* Ge3 Pd1 Pt7 Si5 [Pm], neutral vacancy on the Pt sublattice (next to 1 Ge, 4 Pt and 5 Si), vs. pure elements, 32 atoms/cell: r²SCAN ΔE$_f$ 1.93 eV
* Ge1 N3 Sr3 [R$\bar{3}$], substitutional Sn on the Ge site, 1 of 6 replaced: r²SCAN substitutional energy 0.81 eV
* Hf1 La2 Pt2 Zr1 [C2/c], neutral interstitial Ne, vs. pure elements, 24 atoms/cell: HSE (remark: doubtful: it includes the strain energy of another functional's geometry) ΔE$_f$ 2.08 eV
* MgYPd, (001) film, about 13 Å thick (on the ordered crystal's own axes): HSE electronic density of states near the Fermi level (within about 0.2 eV) 0.624 states/eV per atom
* (001) Au2 Ti1 Zn2 surface [Cmcm], t$_{film}$ = 4.3 Å: HSE calculated electronic band gap 0.00 eV
* As1 S2 Sb2 [C2/m], substitutional Ca on the Sb site (3-fold site), 1 of 12 replaced: HSE06+D3(BJ) calculated largest energy gap near the Fermi level 0.705 eV, calculated E$_{LUMO}$ − E$_{HOMO}$ 0.000 eV
* (010) Al5 As3 Sb2 surface [Cm], t$_{film}$ = 8.3 Å: HSEsol calculated E$_g$^dir 1.788 eV
* (11$\bar{2}$0) Fe1 Mn1 Ni2 surface [R3m], t$_{film}$ = 7.3 Å: GGA-PBEsol (remark: doubtful) average nearest-neighbor distance ⟨d$_{NN}$⟩ 2.379 angstrom, separation of the film's two opposite outermost atomic planes 6.232 angstrom, minimum interatomic distance 2.358 angstrom
* MgIrZn, (110) film, about 9 Å thick: GGA-PBEsol unit cell dimension a 4.436 angstrom, cell length b 8.973 angstrom, average nearest-neighbor distance ⟨d$_{NN}$⟩ 2.550 angstrom, thickness between the outermost atoms 7.246 angstrom
* L12 Mn$_3$Sb [Pm$\bar{3}$m]: r²SCAN volume per atom 16.8 A^3/atom
* V3Te [Pm-3n]: PBEsol+DMFT largest persistent d-electron local moment in the paramagnet 0.172 μ_B, largest instantaneous d-shell magnetic moment 1.904 μ_B, quasiparticle mass enhancement 1.285
* Ni2InGa2 [P-3m1], (10-10) surface, 11.0 Å film: GGA-PBEsol E$_{surf}$ 1.63 J m⁻²
* La4NiPt5Mn2Si8 [Fmm2]: N12 (remark: doubtful: it includes the strain energy of another functional's geometry) formation energy from the elements -1.03 eV atom⁻¹
* In2STe2 [Cm]: r²SCAN calculated largest energy gap near the Fermi level 1.514 eV, calculated E$_{LUMO}$ − E$_{HOMO}$ 1.514 eV
* Al1 As1 In3 P3 [Cm], neutral vacancy on the As sublattice (site 2 of 2), 32-site supercell: GGA-PBEsol (remark: doubtful: it relaxed to a cell whose proportions differ from the given one's by over 8%) total spin magnetic moment of the cell 0.800 μ_B, maximum spin magnetic moment on a single atom 0.073 μ_B
* Ca1 P1 Pt3 [Pm], neutral vacancy on the Ca sublattice, vs. pure elements, 30 atoms/cell: HSE (remark: doubtful: it includes the strain energy of another functional's geometry) ΔE$_f$ 3.48 eV